- otherwise H-terminated Si(001)-(2×1) with nonrebonded SB steps, reaction Ge2H6(g) → Ge2H5* + H* (dissociative adsorption) at two neighbouring atoms of a step's edge (bare Si and bare Si), 4.73 nm² cell: rev-vdW-DF2//r2SCAN+rVV10 (remark: r2SCAN+rVV10 missed its lab check on barriers; a barrierless path may exist; a spin crossing wasn't calculated) E_a (relative to the adsorbed state) 0.07 eV, E_TS − E(separated reactants) -0.47 eV, reverse barrier 2.14 eV, overall energy barrier (largest rise from any state to a later one) 0.07 eV
- otherwise clean Si0.5Ge0.5(001)(2×1) of an unrelaxed epilayer lattice-locked to silicon, −2.0% biaxial strain, reaction SiCl2* → SiCl* + Cl* (decomposition of an adsorbed fragment; the group's Cl moves to a surface Ge atom that is bonded to its site) bridging neighbouring atoms of two dimers in one row (Si and Si), 2.36 nm² cell: r2SCAN+rVV10 (remark: this method missed its lab check on barriers; one random arrangement of the alloy; the reference surface relaxed to a lower form) activation barrier 0.72 eV, reverse barrier 0.54 eV
- amorphous SiO2 slab with an areal density of 4.1 OH per nm², etch step (*O)3Si(OH) + HF(g) + HF(g) → (*O)2SiF(OH) + *OH + HF(g) (HF breaking the Si-O back bond, with a second HF as the proton's relay), at a site where one Si atom starts bonded to O at 1.59, O at 1.61, O at 1.64, O at 1.65 Å, 1.45 nm² cell: ωB97M-V//r2SCAN+rVV10 with a CCSD(T) cluster correction (remark: r2SCAN+rVV10 missed its lab check on barriers; one patch of a glass that a learned potential made; one site of one small amorphous model; the saddle covers only part of the step; the surface is metastable, as it has a lower form) activation energy E_a, referenced to the adsorbed state 1.27 eV, E_TS − E_separated reactants 0.18 eV, reverse activation barrier relative to the adsorbed products 0.59 eV
- 2×1-reconstructed Ge(001), otherwise H-terminated, reaction H2S(g) → SH* + H* (dissociative adsorption) at the two atoms of one dimer (bare Ge and bare Ge), 2.56 nm² cell: RPBE//r2SCAN+rVV10 (remark: r2SCAN+rVV10 missed its lab check on barriers) E_a (relative to the adsorbed state) 0.30 eV, E_TS − E(separated reactants) 0.07 eV, reverse barrier 1.24 eV
- monoclinic HfO2(-111) ALD starting surface with 2.3 terminal hydroxyls and 2.3 bridging hydroxyls (OH) per nm², reaction O-H* + SiMe2(NMe2)2 → O-SiMe2(NMe2)* + HNMe2 (first ligand exchange), 1.31 nm² cell: rev-vdW-DF2//r2SCAN+rVV10 (remark: r2SCAN+rVV10 missed its lab check on barriers; a higher saddle may lie on the way; a lower path may exist; the barrier may be largely the molecule's release from another site) E_a (relative to the adsorbed state) 0.88 eV, E_TS − E(separated reactants) -0.22 eV, overall activation energy, largest rise from any state to a later one, with desorption included 0.88 eV
- bare Mo(110) surface, reaction Mo(NtBu)2(NMe2)2 → C12H29MoN4* + H* (by C-H scission; Mo(NtBu)2(NMe2)2 = bis(tert-butylimido)bis(dimethylamido)molybdenum), 1.54 nm² cell: RPBE//r2SCAN+rVV10 (remark: r2SCAN+rVV10 missed its lab check on barriers; a lower path may exist) activation energy E_a referenced to the adsorbed state 0.80 eV, energy of the transition state with respect to the separated reactants 0.40 eV
- amorphous silicon oxycarbide with 9% C and no H (modelled as Si42C10O64), reaction Si-O + H2O → Si-OH + H-O of one molecule with one Si-O bond, at one 1.63 Å bond picked as typical, with the attacked Si bonded to 3 O and 1 C, and the leaving O to 2 Si at an angle of 139° to the bond: PBE0-D3(BJ) on r2SCAN+rVV10 geometries (remark: barely checked against measurements; the glass is a bond-switching model; other bonds change too; probably about 0.2 eV too low, to judge by coupled cluster on molecules; the highest of 3 saddles; includes the molecule's move from another atom, where it may react more easily) barrier to reaction from the molecule's energetically most favourable state beside the bond 1.51 eV
- hydroxylated monoclinic ZrO2(-111), with 4.5 bridging OH per nm², reaction C3H9Si* + H2O → C3H10OSi + H* at a full inhibitor layer of (dimethylamino)trimethylsilane (bound by SiMe3(NMe2) + H* → SiC3H9* + C2H7N; 3.0 per nm²), 1.33 nm² cell: optB88-vdW//r2SCAN+rVV10 (remark: r2SCAN+rVV10 missed its lab check on layers' densities and losses; a lower path may exist) activation energy E_a referenced to the adsorbed state 1.16 eV, energy of the transition state with respect to the separated reactants 0.40 eV